With DD-PBE0 on HSE06 geometries, we obtain for As on Ga's site next to Ga on As's site in zinc-blende GaAs (F-43m) (charge +1, spin 1/2, about Cs symmetry, nucleus: As with 4 Ga at 2.45 to 2.46 Å, 8.0 Å from the atom with the most spin, mean of 2 alike) (remark: probably depends on the cell's size; sensitive to the k-mesh; rough, as it's sensitive to the k-mesh) a ⁷⁵As nuclear quadrupole coupling constant of -8.51 MHz. With hybrid DFT (HSE06), we obtain for rhodium substituting for silicon (Rh$_{Si}$) in zirconium silicate (#141) (remark: less sure for a partly filled d or f shell; an unsure finite-size correction; the carriers may be the host's own; a charge may not be stable; the host's gap may be too narrow) a charge-state transition level (−4/−5) referenced to the VBM of 6.02 eV and a charge-state transition level (−4/−5) under the CBM of 0.44 eV. Calculations on the tantalum-hydrogen pair (Ta$_{Hf}$–H$_{i}$) in ferroelectric orthorhombic hafnia (charge 0, C1 symmetry, local vibrational mode: the 3rd highest of 3) with DFT (r2SCAN) yield a harmonic frequency of 1216 cm-1 and a harmonic frequency with the defect's H replaced by D of 893 cm-1. Calculations on the recoil ejection of Ga from the surface of β-Ga$_{2}$O$_{3}$(010) (clean, reconstructed surface) (1.37 nm² slab at 0 K, Ga launched at 14.6 eV along the outward normal from 0.29 Å below the top atom, 4 bonds to substrate O, single run) with r²SCAN molecular dynamics yield a Ga height change z(78.19 fs) − z(0) of 3.56 angstrom, a Ga height change z(91.75 fs) − z(0) of 4.01 angstrom and a Ga height change z(109.16 fs) − z(0) of 4.55 angstrom. With DFT (r2SCAN), we obtain for vacancy-mediated migration of calcium in niobium nitride (#187) (Nb-site substitutional–vacancy pair, vacancy also on the Nb site) (remark: a structure wasn't relaxed in its final electronic state) a Bader atomic charge of calcium in the transition-state configuration of 1.29 e, a local magnetic moment on Ca in the transition state of 0.08 μB, a saddle-point relaxation volume of 1.8 Å^3, a minimum Ca-N distance at the transition state of 2.28 angstrom and a minimum Ca-Nb distance at the transition state of 2.88 angstrom. Calculations on volume diffusion of beryllium in rhodium with RPBE (remark: the same calculation in r2SCAN missed its lab check) yield a migration energy of the Be–vacancy pair on Rh sites of 1.10 eV and a migration barrier of the Be interstitial or interstitialcy of 2.13 eV. With hybrid DFT (HSE06), we obtain for an O vacancy with 2 N in place of 2 O beside it near the interface of amorphous Al$_{2}$O$_{3}$ on amorphous SiO$_{2}$ (0.6 angstroms inside the Al$_{2}$O$_{3}$ (amorphous) from interface 1) (remark: one site in one model; involves a charge at which two N have bonded as N2 or its anion; the defect moves or rebonds away from this site) a net spin magnetic moment in charge state +3 of 1 μB and a Hirshfeld spin population of the most spin-polarized atom, N, charge state +3 of 0.58 μB. With PBEsol on HSE06 geometries, we obtain for the carbon-zinc pair (C$_{O}$–Zn$_{Al}$) in sapphire (aluminum oxide) (charge -1, spin 1, about C1 symmetry, nucleus: Zn with 4 O at 1.95 to 2.16 Å and 1 C at 2.14 Å, part of the defect, 2.14 Å from the atom with the most spin) an eQV_zz/h (⁶⁷Zn) of 12.8 MHz and a net spin within the atom's Voronoi cell of 0.101 electrons. With r²SCAN+rVV10, we obtain for HfO$_{2}$ (polar orthorhombic, Pca2_1) co-doped with Al on 6.25% and Gd on 6.25% of cation sites, with charge-compensating vacancies on 3.12% of the O sublattice (cell and ions relaxed to zero stress, single Hf$_{28}$Al$_{2}$Gd$_{2}$O$_{62}$ SQS cell) (remark: the polar phase is strongly distorted) a Q$_{Bader}$(Al), mean of 2.59 e, a Q$_{Bader}$(Hf), mean of 2.72 e, a Q$_{Bader}$(Gd), mean of 2.22 e and a Q$_{Bader}$(O), mean of -1.39 e. Calculations on the reaction HCOOH* → COOH* + H* on Ru(10-15) precovered with 1.2 chd per nm² (1.69 nm² cell, chd: 1,3-cyclohexadiene) with optB88-vdW//rev-vdW-DF2 (remark: not checked against measurements) yield a ΔE$_{r}$ (each adsorbed species calculated separately) of -0.59 eV. Calculations on an O atom (bonded to 2 In and 1 Ga at 1.85 to 2.22 Å) in amorphous ternary oxide containing indium and gallium in a mole ratio of 1 to 1 (non-defective cell, melt-quench realization 8) with LAK on r²SCAN geometries (remark: such values missed their lab check; a learned potential made the glass) yield a ¹⁷O NMR quadrupolar coupling parameter C_Q of 4.14 MHz. With PW6B95-D3(BJ)//ωB97X-D3(BJ), we obtain for the gas-phase reaction Mo(cyclo[CH2CHCHCHCHCHCH])(CO)2 + Si(OH)(NH2)3 → MoH(cyclo[CH2CHCHCHCHCHCH])(OSi(NH2)3)(CO)2 (second reactant: a molecular model of a silanol on nitride; surface modeled: silicon nitride) (remark: not checked against measurements) an activation enthalpy at 298 K relative to the separated reactants on the singlet surface of 8.0 kJ/mol. Calculations on the silver-lithium pair (Ag$_{Zn}$–Li$_{i}$) in zincite (zinc oxide) (charge 0, atom: Li with 3 O at 1.84 to 1.98 Å, 5 Zn at 2.42 to 2.64 Å and 1 Ag at 2.51 Å, part of the defect) with r²SCAN ΔSCF (remark: such values missed their lab check, which had only other elements) yield a Li 1s core-level binding energy shift relative to substitutional Li on the Zn site in charge state -1 of 1.75 eV, a Li 1s initial-state CLS vs. Li_Zn (q = -1) of 2.16 eV and a final-state component of the Li 1s CLS (vs. Li_Zn with q = -1) of -0.41 eV. Calculations on the intermediate in the aqueous cleavage of the Si-H bond of SiH-H on an edge of a ten-atom cage cut from silicon and capped with H, as on a (100) face (a cluster model of silicon) by NH2O⁻ (3 further explicit waters, etchant at 1 mol/L, associative path; at this point: adduct) with ωB97M-V/SMD//B3LYP-D4 yield a WBI of the Si–H bond to the leaving group of 0.88, an IAO charge on the central Si atom of 0.53 e, an IAO atomic charge on the departing H atom of -0.17 e and a Wiberg bond index of the newly formed Si–O bond of 0.38. Calculations on Al_Ni at the NiSi$_{2}$(111) (Si-terminated)/TiN(111) (Ti-terminated) coincidence interface (one solute per 0.88 nm² of interface, lattice-matched at 7:12 surface cells with a 10.9° twist, mismatch strain of -2.8% and -2.8% taken up by TiN) with DFT (PBEsol) (remark: the same calculation in r2SCAN missed its lab check; an idealized interface, with no sites tried inside the TiN; the conductor would break within itself first) yield a Rice-Wang strengthening energy per solute atom (positive = strengthening, negative = embrittling), solute remaining on the NiSi$_{2}$ surface of 0.35 eV. With HISS, we obtain for Cr on Al's site in wurtzite AlN (P63mc) (net spin 1 μB at charge +2 and 2 μB at charge +1) (remark: this method missed its lab check) a charge-state transition level (+2/+1) referenced to the VBM of 0.17 eV and a charge-state transition level (+2/+1) under the CBM of 6.45 eV. Calculations on a parallel bilayer of Sb2Te3 in AbCaB AbCaB stacking (registry given bottom first, anions in caps) with rev-vdW-DF2 with spin-orbit coupling (remark: not checked against measurements) yield a computed bandgap of 0.21 eV. With DFT (r2SCAN), we obtain for tungsten carbide (#187) (isostructural with WC, tensile axis [2$\bar{1}$$\bar{1}$0], superposed isotropic pressure held at 8 GPa, remaining stresses relaxed, stress and strain with respect to the hydrostatically compressed crystal) a volume strain ε$_{V}$ in tension at ε = 1% of 0.5 %, a volume strain ε$_{V}$ in tension at ε = 2.5% of 1.4 %, a volume strain ε$_{V}$ in tension at ε = 5% of 2.7 %, a volume strain ε$_{V}$ in tension at ε = 7.5% of 4.0 %, a volume strain ε$_{V}$ in tension at ε = 10% of 5.4 % and a volume strain ε$_{V}$ in tension at ε = 12.5% of 6.5 %. Calculations on the reaction Zn-O + H2 → Zn-H + H-O of one molecule with one Zn-O bond in a-InGaZnO$_{4}$ (site: one bond selected for low TS energy, length: 2.05 Å, attacked Zn neighbours: 4 O, leaving O neighbours: 2 Ga + 2 Zn, angles to the bond at O: 99°, 113°, 126°) with r²SCAN on r²SCAN+rVV10 geometries (remark: not checked against measurements; a learned potential made the glass; the search is unsure in glasses with a metal) yield an E(pre-reaction complex) − E(empty glass) − E(free molecule) of 0.02 eV. With RPBE//rev-vdW-DF2, we obtain for the reaction Ru(CO)5* → Ru(CO)4* + CO* on Al-terminated RuAl(100) precovered with 14.9 Al per nm² (1.61 nm² cell) (remark: the surface itself rearranges; the layer is metastable; further bonds break past the saddle) a saddle-point energy with respect to the gaseous reactant of 0.16 eV and a ΔE$_{a}$,app (covered − clean), with gas-phase reference states of 0.81 eV. Calculations on aqueous [Sn(C6H5O7)(OH)3]²⁻ (octahedral, singlet, ligand bound by 1 alcohol O and 2 carboxyl O, protonated at carboxyl O; ligand, in any protonation state: citrate) with B3LYP-D4/C-PCM with no outer waters yield an oxygen–hydrogen bond length for the most positive hydrogen of 1.023 angstrom, a zero-point energy (ZPE) of 409.5 kJ/mol and a coordination number of Sn of 6. Calculations on HF-induced splitting of GeH$_{2}$(SiH$_{3}$)-OH (SiGe model cluster) at its Ge–O bond under aqueous conditions (3 additional explicit H₂O, etchant at 1 mol L⁻¹, associative reaction path) with PBE0-D3(BJ)/SMD//B3LYP-D4 (remark: this method missed its lab check; the change with temperature is unreliable) yield a decadic logarithm of the Eyring–Polanyi rate per bond in s⁻¹ at 80 °C with etchant at 1 mol dm⁻³ of 2.7. Calculations on the 12 O atoms (those within 4 Å of the defect) at an O vacancy holding one H (charge -1; as H on metal; the missing O was bonded to 4 Zn; nearest metals Zn at 1.8 Å, Zn at 1.8 Å, Zn at 2.0 Å, Zn at 2.1 Å and Zn at 2.9 Å) in amorphous ternary oxide containing indium and zinc in a mole ratio of 1 to 2 with DFT (r2SCAN) (remark: not checked against measurements; a learned potential made the glass; it may ionize in a larger cell; metals trap two of the electrons, and in HSE06 such forms are almost never as stable as charge +1; without the cell's charged background, about 0.2 eV higher per unit of positive charge) yield a mean O 1s binding energy shift in the initial-state approximation, relative to the same atoms without the defect of 0.06 eV. With PBEsol on rescaled r²SCAN geometries, we obtain for interstitial Br in RhAl (Pm-3m) (under 1 bar of Br2, if no compound forms) (remark: not checked against measurements; the small cell strains the interstitial, raising its energy) a log₁₀ c$_{eq}$ (dissolved Br atoms per host atom, T = 100 °C) of -122.9, a log₁₀ c$_{eq}$ (dissolved Br atoms per host atom, T = 400 °C) of -70.0 and a log₁₀ c$_{eq}$ (dissolved Br atoms per host atom, T = 800 °C) of -45.5.